Calculated properties

Q: What does r2SCAN give for an O atom (of a hydroxyl; neighbours Ga at 1.85 Å (which has 4 O), In at 2.22 Å (5 O); H at 0.983 Å; 0.98 Å from the defect) at interstitial H (charge -1; as a hydroxyl; nearest metals Ga at 2.3 Å, In at 2.6 Å, Zn at 3.0 Å, Ga at 3.1 Å and In at 3.1 Å) in low-density non-crystalline InGaZnO4 (mass density 4.75 g/cm³) (remark: such values missed their lab check; a learned potential made the glass; metals trap two of the electrons, and in HSE06 such forms are almost never as stable as charge +1; the sign means little, as η is near 1)?
A: The C_Q (e²qQ/h) of ¹⁷O is 6.35 MHz and the EFG asymmetry parameter η is 0.81.